Calculations on the band of the Ru-C stretch of CH bonded to two C and Ru (mixed with the skeletal bend at CH bonded to two C and Ru; one mode per cell) at the reacting site before the step C5H5* → C5H4* + H* (earlier: Cp is adsorbed alone) on clean Ru(0001) surface (1.0 nm² cell) with r²SCAN+rVV10 (remark: such values missed their lab check in r2SCAN+rVV10) yield an ω<sub>harm</sub> of 389 1/cm and a harmonic vibrational frequency upon H-to-D isotopic substitution of 376 1/cm.
Calculations on oxygen-site nitrogen in zircon-type HfSiO<sub>4</sub> with G0W0@r²SCAN + r²SCAN relaxation energies (remark: the host's gap may be too narrow; not converged with the cell's size; not checked against measurements) yield a (0/-) thermodynamic transition level above the valence band edge of 3.00 eV.
With rev-vdW-DF2, we obtain for the reaction NiF2* → NiF* + F* on Ni/Si-terminated NiSi(010) (axes b < a < c) (remark: this method missed its lab check) an energy barrier for the surface reaction from the adsorbed initial state of 0.08 eV.
Calculations on S on O's site next to W on Hf's site in monoclinic HfO2 (P21/c) (charge -1, spin 3/2, on the O site with 3 Hf at a mean 2.08 Å, about C1 symmetry, nucleus: Hf with 7 O at 1.99 to 2.28 Å, 3.84 Å from the atom with the most spin) with HSE06 yield an atomic spin population (Voronoi partitioning) of 0.027 electrons, a s contribution to the site's PAW-sphere spin magnetisation of 0.001 electrons, a local p-channel spin population (PAW-sphere projection) of 0.001 electrons and an integrated d spin density inside the atomic PAW sphere of 0.027 electrons.
Calculations on the etch step O3(g) → O (on 1 S) + O2 (near the surface, with no covalent bond to it) (O3 breaking its O-O bond) on 1L-MoS<sub>2</sub> (1.40 nm² cell) with r²SCAN+rVV10 (remark: not checked against measurements) yield an energy of adsorption before the reaction step (negative if bound) of -0.26 eV.
With harmonic transition-state theory on r²SCAN+rVV10//rev-vdW-DF2, we obtain for CH<sub>3</sub>OH* → CH<sub>3</sub>O* + H* on Rh(111) precovered with 1.3 hfac nm⁻² (1.57 nm² cell, hfac: hexafluoroacetylacetonate) (remark: the same calculation in rev-vdW-DF2 missed its lab check on clean surfaces' barriers; the barrier may be too high, as the path starts above the reactants' lowest state; the slab's lower magnetic state isn't used) a lg(k<sub>fwd</sub>/s⁻¹) at 200 °C of 1.5, a lg(k<sub>fwd</sub>/s⁻¹) at 300 °C of 3.7, a lg(k<sub>fwd</sub>/s⁻¹) at 400 °C of 5.2 and a lg(k<sub>rev</sub>/s⁻¹) at 300 °C, site-normalised, unit coverages of 3.2.
Calculations on zirconium-site silicon in monoclinic ZrO<sub>2</sub> (#14) (neutral, Si relaxed off the site, 1e20 defects/cm³, averaged over directions) with r²SCAN + T-matrix and Boltzmann transport (remark: this method missed its lab check; the host's anharmonic force constants fit less well than usual) yield a lattice thermal conductivity at 300 K with defect scattering from the mass difference only of 10.5 W/(m K) and a lattice thermal conductivity at 300 K with defect scattering from force-constant changes only of 8.38 W/(m K).
With optB88-vdW//rev-vdW-DF2, we obtain for the reaction Ti(CH3)Cl3* → Ti(CH2)Cl3* + H* on Al-terminated γ-TiAl(110) precovered with 6.6 C2H5 per nm² (1.37 nm² cell) (remark: the same calculation in rev-vdW-DF2 missed its lab check on clean surfaces' barriers; the surface itself rearranges; the layer rearranges into a higher form than its reference, and a lower one may exist; may include a further rebuilding of the surface; it binds differently on the clean surface) a ΔE<sub>TS</sub> relative to the clean surface (gas-phase reference for both) of 3.19 eV.
Calculations on a nitrogen–nitrogen defect pair (N<sub>C</sub>–N<sub>i</sub>) in 4H-SiC (on the hexagonal site of C, net spin 1 μB at charge +1 and 0 μB at charge 0, in a metastable form at charge +1) with r2SCAN (remark: one charge would lose its carrier to a band; this method missed its lab check) yield a (+/0) thermodynamic transition level above the valence band edge of -0.02 eV and a (+/0) thermodynamic transition level below the conduction band edge of 2.62 eV.
Calculations on the reaction Ni(CH2CHCH)(Cp)* → Ni(Cp)* + CH2CHCH* on Al-terminated Ni2Al3(10-11) with optB88-vdW//rev-vdW-DF2 (remark: the same calculation in rev-vdW-DF2 missed its lab check) yield an energy barrier for the surface reaction from the adsorbed initial state of 0.11 eV.
Calculations on Zn-Zr co-doped h-BN-like Al<sub>0.75</sub>Sc<sub>0.25</sub>N (4.17% Zn, 4.17% Zr of cation sites), constrained to be planar (stress-free, one quasi-random Al32Sc12Zr2Zn2N48 cell) with r²SCAN+rVV10 (remark: the same calculation in HSE06 missed its lab check) yield a calculated band gap (counting any defect levels) of 2.10 eV.
Calculations on an O atom (bonded to 4 In; 3.28 Å from the defect) at interstitial H (charge +1; as a hydroxyl; nearest metals In at 2.7 Å, Zn at 2.7 Å, In at 2.8 Å, In at 2.9 Å and In at 3.2 Å) in amorphous In-Zn oxide (In:Zn = 5:1) with r2SCAN (remark: not checked against measurements; a learned potential made the glass; includes a lasting rearrangement of the glass; without the cell's charged background, about 0.2 eV higher per unit of positive charge; with the core hole its sign may differ) yield an O 1s XPS binding energy shift (initial-state approximation) referenced to the mean of all O sites in the defect-free film of -0.18 eV and an initial-state contribution to the O 1s binding energy shift, referenced to the same atom with no defect present of -0.13 eV.
With r²SCAN ΔSCF, we obtain for the metal atom (of those within 4 Å) whose 1s level changes most at interstitial H (charge +1) in amorphous In-Ga-Zn-O (In:Ga:Zn = 1:3:6) (remark: not checked against measurements; a learned potential made the glass; without the cell's charged background, about 0.2 eV higher per unit of positive charge; some sites aren't minima in HSE06; some sites include a lasting rearrangement of the glass) a Zn 2p BE shift vs. the defect-free film's Zn mean (average of 22 Zn sites) of 0.31 eV, a minimum Zn 2p core-level binding-energy shift over 22 Zn sites (relative to the Zn mean in the defect-free film) of -0.33 eV, an E<sub>b</sub>(Zn 2p, highest of 22 Zn sites) − E<sub>b</sub>(Zn 2p, defect-free film mean) of 1.15 eV, a Zn 2p core-level shift (CLS) averaged over the 4 sites with 3 O as bonded neighbours and referenced to the mean Zn binding energy in the defect-free film of 0.67 eV, a Zn 2p core-level shift (CLS) averaged over the 15 sites with 4 O as bonded neighbours and referenced to the mean Zn binding energy in the defect-free film of 0.28 eV and a Zn 2p core-level shift (CLS) averaged over the 3 sites with 5 O as bonded neighbours and referenced to the mean Zn binding energy in the defect-free film of -0.03 eV.
Calculations on the gas-phase abstraction SiH(N(CH3)2)3 + F → SiH(N(CH2)(CH3))(N(CH3)2)2 + HF with PW6B95-D3(BJ)//ωB97X-D3(BJ) yield a ΔH<sub>r</sub>(T = 298 K) of -185.0 kJ mol⁻¹.
With HISS, we obtain for H interstitial near the Si(001) interface with HfSiO<sub>4</sub> (4.1 Å into the amorphous HfSiO4 from interface 2, the lower (001) face of Si against HfSiO4, bonded to 1 O at charge +1, bonded to 1 Hf + 1 Si at charge -1) (remark: one site in one model; includes a wider rearrangement of the stack; the same calculation in HSE06 missed its lab check) a defect level (+1/-1) above E<sub>V</sub> of silicon of 1.40 eV.
Calculations on Mg/Mo co-doped tetragonal HfO<sub>2</sub> (P42/nmc) with 6.25% Mg and 6.25% Mo on the cation sites (stress-free, one quasi-random Hf28Mg2Mo2O64 cell) with HSE06 on r²SCAN+rVV10 geometries (remark: not checked against measurements; the tetragonal cell is distorted, and is tetragonal only on average) yield an E<sub>HOMO</sub> − E<sub>HOMO</sub>(polar Pca2_1 phase), anion-aligned of -0.14 eV and a lowest unoccupied level relative to that of the polar Pca21 phase, aligned at the anions of 0.26 eV.
With r²SCAN+rVV10, we obtain for single Sn adatom on suspended monolayer 1H (trigonal prismatic) MoS<sub>2</sub> with one Mo site occupied by Re (at the transition state for passing through) a shortest tin–molybdenum distance of 2.65 Å and a deformation energy of the sheet of 8.12 eV.
Calculations on an ordered monolayer of the carboxylic acid C7H5F9O2 (R-COOH → RCOO* + ½ H2, R = 1H,1H,2H,2H-perfluorohexyl) on bare Ta(110) surface (3.72 molecules per nm², 2 per cell) with r²SCAN+rVV10 on rev-vdW-DF2 geometries (remark: not checked against measurements; a carboxylate has bent over, and binds through its carbon too) yield a SAM formation energy per molecule vs the unfunctionalized surface and gas-phase precursor (negative if exothermic) of -4.34 eV.
With B3LYP-D4/C-PCM, we obtain for the third transition state in the aqueous cleavage of the Si-O bond of Si(CH2OH)(OH)2-OSiH3 (a cluster model of a low-k film or a silane's monolayer) by HF with H3O⁺ (3 further explicit waters, etchant at 1 mol/L, its parts already together, associative path; at this point: Si-O breaks) a Si–O distance to the leaving group of 2.423 Å and a magnitude of the imaginary vibrational frequency of 39 1/cm.
With r²SCAN ΔSCF on r²SCAN+rVV10 geometries, we obtain for a surface In atom (bonded to H and 3 As; 0.1 Å below the adsorbate-free surface's top heavy atom) beside the adsorbed product of the step H2 → H* + H* (H2 dissociates at a bond to H) on clean (110) surface of InAs (coverage 0.64 per nm²) (remark: its lab check passed, but had no case like this; its calibration, in a metal, may not carry over; the product may have lower forms) a binding energy E<sub>b</sub> of the indium 3d5/2 level with respect to the vacuum level of the surface without adsorbates (calibrated to one measured line) of 448.86 eV.
With r²SCAN + transition-state theory, we obtain for H at an interstitial site in a-In<sub>2</sub>O<sub>3</sub> (180-atom sample no. 3) (remark: a learned potential made the glass; not checked against measurements) a hydrogen/deuterium diffusion coefficient ratio, D<sub>H</sub>/D<sub>D</sub>, at 100 °C of 1.3, a hydrogen/deuterium diffusion coefficient ratio, D<sub>H</sub>/D<sub>D</sub>, at 200 °C of 1.2, a hydrogen/deuterium diffusion coefficient ratio, D<sub>H</sub>/D<sub>D</sub>, at 300 °C of 1.2 and a hydrogen/deuterium diffusion coefficient ratio, D<sub>H</sub>/D<sub>D</sub>, at 400 °C of 1.2.
With optB88-vdW//rev-vdW-DF2, we obtain for the reaction Ti(N(CH3)2)3Cp(g) + SiH3CH3(g) → TiSi(s) + 3 CH3NCH2(g) + 5/2 C2H4(g) + CH4(g) (remark: this method missed its lab check, putting depositions too far uphill) an electronic energy change of the reaction, ΔE of 4.06 eV, a reaction free energy at 200 °C with each gas at 1 bar of 0.54 eV, a reaction free energy at 300 °C with each gas at 1 bar of -0.15 eV and a reaction free energy at 400 °C with each gas at 1 bar of -0.84 eV.
Calculations on Mg,Ta-codoped polar orthorhombic HfO<sub>2</sub> (Pca2₁) with 3.12% Mg and 6.25% Ta on the cation sites (stress-free, one quasi-random Hf29Ta2MgO64 cell, uniform polarization reversal through the tetragonal structure) with PBEsol (remark: the same calculation in r2SCAN+rVV10 missed its lab check; real films switch at far lower fields) yield a homogeneous-switching coercive field from the path's steepest slope, forward of 16.5 MV/cm and an intrinsic coercive field from the maximum slope of the switching path, backward of 16.7 MV/cm.
With r2SCAN, we obtain for hydrogen in an interstitial position in alpha-SnO (charge +1, C1 but nearly Cs symmetry, local vibrational mode: the 2nd highest of 3, a bend or wag of H across its bond to O) (remark: the structure may be metastable in r2SCAN) a kinetic energy distribution (KED) fraction for the H atom in the defect of 0.98 and a polar angle θ of the displacement relative to c (defect H) of 89 degrees.
With DD-RSH-CAM, we obtain for zinc-site rhenium in cubic ordered Mg<sub>0.125</sub>Zn<sub>0.875</sub>Se (#216) (an ordered alloy, on the 4b site with 4 Se neighbours at a mean 2.47 Å) a nearest-neighbour distance d<sub>NN</sub> of Re (neighbour: Se), charge +3 of 2.34 Å, an off-center displacement of Re (charge state +3) of 0.03 Å, a nearest-neighbour distance d<sub>NN</sub> of Re (neighbour: Se), charge +2 of 2.39 Å, an off-center displacement of Re (charge state +2) of 0.02 Å, a nearest-neighbour distance d<sub>NN</sub> of Re (neighbour: Se), charge +1 of 2.41 Å and an off-center displacement of Re (charge state +1) of 0.02 Å.
Calculations on zinc blende ZnO doped with Hf on 4.17% of cation sites, charge-compensated by cation vacancies on 4.17% of cation sites (stress-free, one quasi-random Zn44Hf2O48 cell) with PBEsol (remark: not checked against measurements) yield a relative energy with respect to the wurtzite phase of -0.4 meV per formula unit.
With PBEsol on r²SCAN+rVV10 geometries, we obtain for rocksalt BaO with 2 Ba replaced by Ca in a supercell of 16 formula units (one quasi-random cell, stress-free, space group Fmmm, pseudocubic axes a ≤ b ≤ c) (remark: this method missed its lab check; its symmetry isn't settled) an electronic dielectric constant along a of 4.26, an ε<sub>∞</sub> along b of 4.27 and an optical-frequency dielectric constant for E ∥ c of 4.27.
With PBEsol, we obtain for rhombohedral GeTe (#160) (polar rhombohedral structure, in tension along [2-1-10], other stresses relaxed) (remark: past the first instability in r2SCAN) a true tensile stress at 20% strain of 8.44 GPa.
Calculations on a Zn atom (bonded to 4 O; 3.98 Å from the defect) at interstitial H (charge -1; as a hydroxyl; nearest metals Ga at 2.4 Å, Zn at 2.5 Å, Ga at 2.7 Å, Zn at 2.8 Å and Ga at 2.9 Å) in non-crystalline Ga-Zn oxide of metal composition Ga:Zn = 2:1 with r2SCAN (remark: such values missed their lab check; a learned potential made the glass; metals trap two of the electrons; includes a lasting rearrangement of the glass; the sign means little, as η is near 1) yield an electric quadrupole interaction constant C_Q(⁶⁷Zn) of -15.1 MHz and a η (EFG) of 0.97.
With r²SCAN+rVV10, we obtain for the etch step (*F)(*O)3ZnF → the surface without it + ZnF2(g) (ZnF2 leaving; once the site has reacted with 2 HF) on pristine wurtzite ZnO(10-10) (1.34 nm² cell) (remark: not checked against measurements; it's only for a move to another site) an energy of reaction to the adsorbed products, before desorption of 1.75 eV.
Calculations on Si–O bond rupture by aqueous H<sub>2</sub>PO<sub>4</sub>⁻ attack on borosilicate glass modeled as the Si(OH)<sub>3</sub>–OB(OH)<sub>3</sub>⁻ cluster (3 further explicit waters, etchant at 1 mol/L, an alternative to the lowest path found, associative path) with r²SCAN-D4/SMD//B3LYP-D4 (remark: this method missed its lab check; continuum solvation is poor at so high a charge) yield a largest free energy barrier at 25 °C measured from the reactants or any preceding minimum of 59.1 kJ mol⁻¹.
With r²SCAN+rVV10, we obtain for a ferroelectric o-phase (Pca21) HfO<sub>2</sub> (001) layer between two grounded W (110) contacts (8 cation planes thick, bcc W strained to fit the film, abrupt single-domain model, polarization counted from cubic fluorite, with 1/2 N added for each outermost cation at its top interface, polarized away from the top interface, planes counted from the interface that the polarization points away from) (remark: not checked against measurements) a N(E<sub>F</sub>) in cation plane 7 of 0.0085 per eV per cation and a N(E<sub>F</sub>) in cation plane 8 of 0.24 per eV per cation.